First-principles data

- Pt2NbMn (P4/mmm, #123): PET-OMat-S (machine-learned potential) incompressibility 188 GPa
- ZnCa4Se5 (I-4m2, #119): WC (remark: without LO-TO splitting) top zone-centre optical mode 283 cm⁻¹
- Mg3Ba2Ge (R-3m, #166): SevenNet-0 (machine-learned potential) elastic modulus C44 13.19 GPa, ν (Hill average) 0.295, longitudinal wave speed cL in a polycrystal 3.372 km/s, polycrystalline shear wave velocity 1.819 km/s, Debye temperature ΘD from the average sound velocity 194.5 K
- MgPd5 (P-62m, #189), on the lattice of Pd5Zn: DFT-r2SCAN phonon-induced electrical resistivity parallel to the basal plane at 300 K 17.23 μΩ-cm, c-axis ρe-ph at 300 K 23.04 μΩ-cm, electron-phonon coupling strength λ 0.230, electronic mean free path ℓ at 300 K 8.703 nm
- ZnSrC2O6 (R-3, #148): BEEF-vdW electron effective mass 0.96 m_e
- AgTlTe (P-6m2, #187): DFT-PBEsol shear modulus (VRH average) 12.87 GPa, Hill-averaged Young's modulus 34.58 GPa, elastic modulus C11 82.67 GPa, elastic modulus C12 58.97 GPa, elastic modulus C13 18.09 GPa, elastic modulus C33 33.83 GPa
- Ir5Re (Cmmm, #65), +3% biaxial strain in the (001) plane: DFT-HSE06 lowest zone-center optical phonon frequency (negative if imaginary) 11.25 cm⁻¹
- BiInSe2Te (Cm, #8): r2SCAN+D3(BJ) unit-cell parameter a 7.107 Å, unit cell dimension b 4.108 Å, cell parameter along the c axis 9.955 Å, calculated density 6.962 g/cm³, avg. NN distance rNN 2.861 Å, mean interatomic distance between bismuth and its 6 nearest neighbouring atoms 3.046 Å